Simulation summary

## amorphous GeS2, reaction Ge-S + HBr → Ge-Br + H-S of one molecule with one Ge-S bond, at one 2.35 Å bond picked for a low transition state, with the attacked Ge bonded to 2 S, and the leaving S to 2 Ge at an angle of 83° to the bond
PBE0-D3(BJ) on r2SCAN+rVV10 geometries results
remark: not checked against measurements; a learned potential made the glass
pre-reactive complex energy relative to the separated reactants (free molecule and empty glass): -0.25 eV

## alpha-quartz SiO2 in P3221, no. 154, C replacing O next to an interstitial Na atom, charge 0, spin 1/2, about C1 symmetry, nucleus: O with 2 Si at 1.61 to 1.62 Å, 2.8 Å from the atom with the most spin
DD-PBE0 on HSE06 geometries results
isotropic part of the ¹⁷O hyperfine tensor: -10.4 MHz
axial component of the ¹⁷O hyperfine tensor, (A∥ − A_iso)/2: -3.38 MHz
e²qQ/h for ¹⁷O: -5.33 MHz
atomic spin population (Voronoi partitioning): 0.020 electrons

## dissociation of adsorbed SiH2CH2CHCH2 into adsorbed SiHCH2CHCH2 and H on Ni/Si-terminated NiSi(010) (b < a < c setting)
rev-vdW-DF2 results
remark: not checked against measurements
reaction energy for separately adsorbed reactants and products: -0.18 eV

## a shorted capacitor of polar (Pca21) Hf0.5Zr0.5O2 (001) between N-ended TiN(111) electrodes, 8 cation planes thick, ordered alloy, rock-salt TiN strained to fit the film, abrupt single-domain model, polarization counted from cubic fluorite, with 1 O added for each outermost cation at its top interface, at the bottom electrode
LDA on r2SCAN+rVV10 geometries results
remark: the same calculation in r2SCAN+rVV10 missed its lab check; an electrode reconstructed; sensitive to spin; includes any change in the interface's bonding
change in electron Schottky barrier height on polarization reversal (P away from minus toward the electrode): -2.07 eV

## anatase polymorph of TiO2 with 1 Zn and 1 W incorporated substitutionally at Ti sites for every 16 formula units, lowest-energy ordering located, σ = 0, SG Pmm2, ideal anatase setting with a ≤ b, monodomain, 0 K, fixed strain
DFT (LDA) results
remark: the same calculation in r2SCAN+rVV10 missed its lab check
average static dielectric constant: 42.8
static relative permittivity along the a axis: 59.1
b-axis static dielectric constant: 44.6
static εr along c: 24.7

## short-circuited V/PbZr0.5Ti0.5O3/V heterostructure (tetragonal P4mm film, all layers (001)-oriented), 17 cation planes thick, ending in PbO, ordered alloy, bcc V strained to fit the film, single domain
r2SCAN+rVV10 results
remark: not checked against measurements
minimum in-plane principal strain applied to the electrode to match the film (positive for tension): -5.3 %
major principal strain imposed on the electrode to fit the film (positive in tension): -5.3 %

## hydroxylated alpha-phase Al2O3 (0001) with 15.3 × 10¹⁴ bridging OH groups per cm², Cl atom (in Cl4Si2; bonded to Si; accepting an H bond from O; one of 3 alike) of the adsorbed product of the step O-H* + O-Si(SiCl3)Cl2* → (O)2Si(SiCl3)Cl* + HCl (earlier: Si2Cl6 binds at O-H and loses Cl as HCl; SiCl3 = trichlorosilyl), adsorption density 0.73 nm⁻²
r2SCAN+rVV10 results
remark: the product may have lower forms
Cl-Si bond distance: 2.07 Å
H···acceptor distance of the hydrogen bond accepted from O: 2.45 Å
height relative to the topmost heavy atom of the surface before adsorption: 2.9 Å

## Mo3Al in Pm-3n, no. 223, Nb diffusing by the vacancy mechanism, on the Mo sublattice, in a pair with one Mo vacancy
DFT-r2SCAN results
remark: not checked against measurements; an upper bound; activation energies built on it missed their lab check
Em (3D): 3.66 eV
energy of the highest solute–vacancy exchange transition state above the lowest-energy solute–vacancy pair: 3.51 eV

## Si2N2O in Cmc21, vanadium (V, which isn't a vacancy) on Si's site, charge -1, spin 1, about C1 symmetry
DD-PBE0 on HSE06 geometries results
total spin population on the N atoms: 0.09 electrons
total spin population on the O atoms: 0.03 electrons
total spin population on the Si atoms: 0.05 electrons
total spin population on the V atoms: 1.84 electrons

## a 4-layer stack of GaS in AbbA BccB AbbA BaaB stacking, sites lettered from the bottom, anions in capitals
optB86b-vdW results
remark: not checked against measurements
unit-cell parameter frozen at the single-layer value: 3.592 Å
potential step (top vacuum minus bottom vacuum): 0.8 mV
out-of-plane 2D polarisation (positive upwards): 0.007 pC/m

## amorphous In-Ga-Zn oxide (In:Ga:Zn = 3:2:1), O atom (bonded to 2 In and 1 Ga; 3.03 Å from the defect) at an O vacancy (charge 0; the missing O was bonded to 1 Ga and 3 Zn; nearest metals Zn at 1.6 Å, Ga at 1.7 Å, Zn at 2.3 Å, Zn at 2.5 Å and In at 3.2 Å)
LAK on r2SCAN geometries results
remark: such values missed their lab check; a learned potential made the glass
C_Q(¹⁷O): 4.99 MHz

## bare Ru(0001), band of the bend of CH bonded to two C and Ru (mixed with the C-C stretch of CH3 bonded to C; the 2nd highest in wavenumber of 4 such; 2 modes per cell) at the reacting site after the step Cu(acac)2 → Cu(acac)* + acac*, 1.0 nm² cell
r2SCAN+rVV10 results
remark: such values missed their lab check in r2SCAN+rVV10; the product may have lower forms
intensity-weighted ⟨ν̃_harm⟩: 1159 1/cm

## rutile GeO2, clean (110) surface, ordered monolayer of the thiol C4H10S (R-SH → RS* + H*, R = butyl, H* on a surface anion), 3.74 molecules/nm², 2 per cell
r2SCAN+rVV10 on rev-vdW-DF2 geometries results
remark: not checked against measurements; sensitive to the slab's thickness
ΔE_rxn per molecule (vs uncoated surface + gas, negative if favourable): -1.63 eV

## amorphous InGaZnO4 with 6.9 OH per nm², reaction O-H* + ZnMe2 → O-ZnMe* + CH4 (first ligand exchange), 1.16 nm² cell
rev-vdW-DF2//r2SCAN+rVV10 results
remark: r2SCAN+rVV10 missed its lab check on barriers; one patch of a glass that a learned potential made
transition-state energy above the adsorbed reactants: 0.56 eV
ΔETS (vs. separated reactants): -0.16 eV
ΔE‡_rev (adsorbed products → TS): 1.19 eV
overall ΔE‡ including the desorption step (greatest rise from any state to any that follows it): 0.56 eV

## rhombohedral perovskite LaAlO3, interstitial Ar atom
DD-RSH-CAM results
remark: the carriers may be the host's own; r2SCAN misplaces the host's 4f levels; a lower state may be missing; the host's gap may be too wide; this method missed its lab check
transition level ε(+2/0) measured from the VBM: 3.26 eV
transition level ε(+2/0) measured down from the CBM: 3.16 eV

## monolayer of MoS2 with S replaced by O at 2.9 per nm², recoil ejection of MoO2 from the surface, outward-normal kick to the whole MoO2 group incl. shared ligands, 4 Mo-S and 4 O-Mo bonds to the surface, Mo 1.66 Å below the highest atom, 1.40 nm² cell, 0 K, one trajectory, 19.18 eV recoil
r2SCAN molecular dynamics results
maximum atomic displacement in the slab as the MoO2 clears the surface: 1.30 Å

## Ge4Se3S in P-1, no. 2, interstitial Ti atom, ordered compound, μi set to the pure elements
r2SCAN+rVV10 with HSE06 band edges results
remark: a lower state may be missing; not checked against measurements
defect formation energy at mid-gap: 0.26 eV
equilibrium charge state for a mid-gap Fermi level: 2 e

## Si(110) with a monolayer of hydrogen (one H bound to each top Si), reaction Si-H* + AlMe3 → Si-AlMe2* + CH4 (ligand exchange on a hydrogen-ended surface), simulation cell of area 1.25 nm²
HSE06-D3(BJ)//r2SCAN+rVV10 with a CCSD(T) cluster correction results
remark: not checked against measurements
transition-state energy above the adsorbed reactants: 1.41 eV
ΔETS (vs. separated reactants): 0.92 eV
ΔE‡_rev (adsorbed products → TS): 1.76 eV
overall ΔE‡ including the desorption step (greatest rise from any state to any that follows it): 1.41 eV

## gaseous Pt(CO)3(SMe2)⁻, doublet, in loosely held pieces, anion of: tricarbonyl(dimethyl sulfide)platinum
ωB97X-D3(BJ) results
Pt Hirshfeld charge: -0.02 e
unpaired spin population on platinum from Hirshfeld analysis: 0.17

## HfHCl3 + H2 → HfH2Cl2 + HCl (gas-phase protonolysis)
PW6B95-D3(BJ)//ωB97X-D3(BJ) results
remark: the same calculation in ωB97M-V missed its lab check on transition metals' reaction enthalpies
ΔH of reaction at 298 K: 202.3 kJ/mol

## wurtzite GaN, Ge replacing Ga next to Mn replacing Ga, ground-state configuration in each charge state
DFT-HSE06 results
remark: the pair may not be bound; it may have changed its form; not checked against measurements
(+2/+1) charge transition level above the VBM at -2% biaxial strain in the (001) plane: 0.348 eV

## isolated slab with 2 metal-atom layers built from bulk non-polar Pbcn Hf0.5Zr0.5O2 in the (111) orientation, indices in the a, b, c = 4.9, 5.7, 5.2 Å setting, Hf/Zr alternating plane by plane, adsorbate-free
HSE06 on r2SCAN+rVV10 geometries results
remark: not checked against measurements; it may have no barrier to the lower form; only metastable; the k-mesh can miss a band edge
electron affinity from the bulk band edge for the surface with the higher vacuum level: 2.04 eV
Eea relative to the bulk conduction-band edge (face with the lower vacuum energy): 1.80 eV

## cubic diamond (C), substitutional Fe dopant, charge -1, spin 1/2, about C3v symmetry, nucleus: C with 3 C at 1.49 Å and 1 Fe at 1.75 Å, 1.75 Å from the atom with the most spin
PBEsol on HSE06 geometries results
¹³C Fermi contact term a: 0.45 MHz
dipolar ¹³C hyperfine coupling constant T (A∥ = a_iso + 2T): 19.5 MHz
atomic spin population (Voronoi partitioning): 0.150 electrons

## an extra He atom in amorphous Ti35Si22N43, in one cell, at the highest saddle of the easiest endless path, with nearby atoms N 1.99, Ti 1.99, N 2.03, Ti 2.30, Ti 2.43 Å away, without zero-point energy
RPBE on rescaled r2SCAN geometries results
remark: not checked against measurements; for H in metallic glasses such barriers are mostly above the measured ones; a learned potential made the glass
permeation activation energy E_perm per helium atom, from the gas phase: 2.76 eV